DFT results

XeF2 on Ge(100)-(2×1) with each dimer atom capped by a single Cl (molecular adsorption, coverage 0.78 nm⁻²) was studied in r2SCAN+rVV10 (remark: at best metastable, as a reacted form is lower in r2SCAN+rVV10), where its shortest nonbonded distance from F of the adsorbed species to Ge of the substrate surface equals 2.98 angstrom and its largest change in Xe–F bond distance upon adsorption equals 0.061 angstrom.
Within r2SCAN-D4//ωB97X-D3(BJ), the gas-phase ion-pair formation e⁻ + InMeCl → InMe⁺ + Cl⁻ + e⁻ (remark: not checked against measurements) is found to have a 0 K thermochemical threshold energy of 6.67 eV.
a single Al impurity atom in densified SiO2 glass (q = +1, cell-to-cell mean) was studied in r²SCAN (remark: the glass is a bond-switching model), where its Bader charge of Al at the migration saddle point equals 1.67 e, its net spin moment at the transition state of migration equals 0 μB, its nearest-neighbor distance of Al at the transition state of migration equals 1.87 angstrom and its deformation energy of the glass at the diffusion transition state equals 3.30 eV.
Within r2SCAN+rVV10, SiCl4 on freestanding 1L-WS2 (molecular adsorption, coverage 0.72 nm⁻²) is found to have a shortest nonbonded distance from Cl of the adsorbed species to S of the substrate surface of 3.67 angstrom and a largest change in Si–Cl bond distance upon adsorption of 0.002 angstrom.
gaseous TiCl3(OCH2CF3)⁺ (doublet, rearranged, cation of: trichloro(2,2,2-trifluoroethoxo)titanium) was studied in ωB97X-D3(BJ), where its net atomic charge of titanium in the Hirshfeld scheme equals 0.55 e, its lowest Hirshfeld partial charge on any Cl atom equals -0.01 e, its most positive chlorine Hirshfeld atomic charge equals 0.12 e, its net Hirshfeld spin population at the Ti site equals 0.00, its lowest Hirshfeld spin population on a single Cl atom equals 0.00 and its highest chlorine atomic spin population (Hirshfeld) equals 0.52.
Within HSE06, a-InGaZnO (In:Ga:Zn = 3:1:1) with one O atom replaced by F (on a threefold-coordinated O site with Ga (1.85, 1.95 Å) and In (2.16 Å) neighbors in the pristine host) (remark: a learned potential made the glass; not checked against measurements; one site in one model) is found to have a ΔE for filling V_O with ½F2 (q = 0 → +1, EF = E_CBM, negative if favorable) of -5.61 eV and a ΔE for filling V_O with ½F2 (q = +2 → +1, EF = E_CBM, negative if favorable) of -3.21 eV.
Within PBEsol ΔSCF on r2SCAN+rVV10 geometries, a C atom (bonded to O and 2 C, and to O of the surface) of intact adsorbed acetylacetone (enol) on hydroxylated monoclinic HfO2(-111) surface (2.3 terminal OH/nm², 2.3 bridging OH/nm²) (adsorbate coverage of 0.76 per nm²) (remark: its lab check passed, but had no case like this; at best metastable, as a reacted form is lower; a bond of the surface opens) is found to have a C 1s BE (vs. E_vac of the adsorbate-free surface, one-point calibration to experiment) of 292.82 eV.
Within r²SCAN, Ru solute at the Σ5(310)[001] STGB in bcc Mo (Γ = 1/0.78 atoms/nm²) (remark: this method missed its lab check) is found to have a min E_seg vs. substitutional solute in bulk Mo (E_seg < 0: segregation favored) of -0.68 eV.